Calculated properties

When Na5EuNbP4 (Cc) is calculated with r2SCAN shifted to the HSE06 gap, the zero-frequency electronic refractive index is 2.57, the clamped-ion dielectric permittivity ε(∞) is 6.61, the refractive index at 589 nm is 2.79, the Δn(λ → ∞) is 0.266, the refractive-index anisotropy at 589 nm is 0.328 and the energy at which direct absorption first reaches 1 per micrometre is 1.49 eV.

We ran r2SCAN+rVV10 on AgMg2InTe4 (I-42m) and found that its hydrostatic pressure coefficient of the energy gap is 72.6 meV/GPa, its computed band gap volume deformation potential is -2.98 eV, its computed slope of the minimum direct gap vs. ln(V/V0) is -2.98 eV and its bulk modulus (K) is 41.1 GPa.

We ran DFT (r2SCAN) on Zr6RhAl2 (P-62m) and found that its reflectivity (450 nm) is 55 %, its reflectivity (550 nm) is 53 %, its reflectivity (633 nm) is 54 % and its reflectivity (650 nm) is 54 %.

We ran DFT (r2SCAN) on Fe2B (Fddd) and found that its d ln M/d ln V is 0.79 and its bulk modulus (K) is 234 GPa. Experimentally, Fe2B (I4/mcm) has a bulk modulus of 164 GPa.

We ran r2SCAN+rVV10 on Cu3ZrTe4 (P-43m) and found that its asymmetry parameter of the electric field gradient at Te is 0.00.

We ran DFT (r2SCAN) on Pd2Ag4Au3 (C2/m) and found that its Pd 4d orbital occupancy per atom is 9.5, its barycentre of the filled part of the Pd 4d band referenced to the Fermi energy is -2.12 eV, its Ag 4d orbital occupancy per atom is 9.9, its barycentre of the filled part of the Ag 4d band referenced to the Fermi energy is -4.53 eV, its Au 5d orbital occupancy per atom is 9.8 and its barycentre of the filled part of the Au 5d band referenced to the Fermi energy is -4.20 eV.

We ran DFT (r2SCAN) on Zr2MnRu (Fm-3m) and found that its D(EF) is 0.94 per eV per atom.

We ran r2SCAN+U+rVV10 on Na2LiCrBr6 (R3) and found that its average chromium spin moment with its induced spin polarisation included is 3 μB.

When La3Co7Ni2 (R-3m) is calculated with DFT (r2SCAN), the nickel electric field gradient (Vzz) is -2.32 ×10²¹ V/m², the asymmetry parameter of the electric field gradient at Ni is 0.00, the Ni quadrupolar coupling magnitude is 9.09 MHz and the Ni NQR frequency ν_NQR (highest line) is 4.55 MHz.

We ran DFT (r2SCAN) on 119Sn Mössbauer spectroscopy of Zr2Mn3Sn (P63/mmc) and found that its isomer shift at Sn nuclei (CaSnO3 or SnO2 standard) is 1.51 mm/s, its Sn Mössbauer ΔEQ is 0.34 mm/s, its tin electric field gradient (Vzz) is -4.12 ×10²¹ V/m² and its asymmetry parameter of the electric field gradient at Sn is 0.25.

We ran DFT (r2SCAN) on TaMnFeCo (F-43m) and found that its Ta 5d orbital occupancy per atom is 4.1, its barycentre of the filled part of the Ta 5d band referenced to the Fermi energy is -2.93 eV, its Mn 3d orbital occupancy per atom is 5.7, its barycentre of the filled part of the Mn 3d band referenced to the Fermi energy is -2.44 eV, its Fe 3d orbital occupancy per atom is 7.0 and its barycentre of the filled part of the Fe 3d band referenced to the Fermi energy is -1.68 eV.

We ran DFT (r2SCAN) on Mn2Pd9Ga (P4/mmm) and found that its volume magnetization μ0M is 0.65 T and its spin polarisation at the Fermi level is -30 %.

When C14H30N4O10 (P-1) is calculated with r2SCAN+rVV10 shifted to the HSE06 gap, the zero-frequency electronic refractive index is 1.61, the clamped-ion dielectric permittivity ε(∞) is 2.61, the refractive index at 589 nm is 1.64, the Δn(λ → ∞) is 0.151, the refractive-index anisotropy at 589 nm is 0.171 and the V-number is 31.

When Tl3TbEr2Te6 (C2/m) is calculated with r2SCAN+rVV10 shifted to the HSE06 gap, the refractive index at 589 nm for light polarized along b is 3.47, the refractive index at 589 nm for light polarized along a is 3.47 and the refractive index at 589 nm normal to the ab plane is 3.55.

When C2H4ONF (P-1) is calculated with r2SCAN+rVV10 shifted to the HSE06 gap, the zero-frequency electronic refractive index is 1.56, the clamped-ion dielectric permittivity ε(∞) is 2.43, the refractive index at 589 nm is 1.57, the Δn(λ → ∞) is 0.238, the refractive-index anisotropy at 589 nm is 0.252 and the V-number is 57.

We ran DFT (r2SCAN) on Pd4Pt2Ga (P1) and found that its Pd 4d orbital occupancy per atom is 9.3, its barycentre of the filled part of the Pd 4d band referenced to the Fermi energy is -2.75 eV, its Pt 5d orbital occupancy per atom is 9.0, its barycentre of the filled part of the Pt 5d band referenced to the Fermi energy is -3.09 eV, its Ga 4s orbital occupancy per atom is 1.1 and its barycentre of the filled part of the Ga 4s band referenced to the Fermi energy is -7.23 eV.

We ran DFT (r2SCAN) on LaYAu (P4/nmm) and found that its width of the hyperbolic region is 0.00 eV and its average imaginary part of the interband relative permittivity (800–2500 nm) is 20.

When Cs8O3I2 (C2/m) is calculated with r2SCAN+rVV10, the average Bader volume per Cs atom is 40.0 Å^3, the average Bader volume per O atom is 19.9 Å^3 and the average Bader volume per I atom is 62.6 Å^3.

We ran DFT (r2SCAN) on YNi4Sn2 (I4/mcm) and found that its average volume per atom is 16 Å³/atom.

When La2Mg4IrAg (Amm2) is calculated with DFT (r2SCAN), the shear modulus μ is 20.4 GPa, the modulus of elasticity is 54.6 GPa, the Poisson's ratio σ is 0.34, the mass density is 5.83 g cm⁻³, the bulk modulus (K) is 55.9 GPa and the universal anisotropy index A^U is 3.8.

When CsLuNiO3 (Cmcm) is calculated with r2SCAN+U, the magnetic moment per atom is 0.0 μB per atom.

When MgZr2Al (P4/mmm) is calculated with DFT (r2SCAN), the absorptive part of the interband relative permittivity at 3 eV is 17 and the absorptive part of the interband relative permittivity at 5 eV is 6.6.

When KNaCuBr3 (P21/m) is calculated with r2SCAN+rVV10, the computed band gap Eg is 2.4 eV.

We ran r2SCAN+rVV10 on SrZrSb (P4/nmm) and found that its compression modulus is 56 GPa.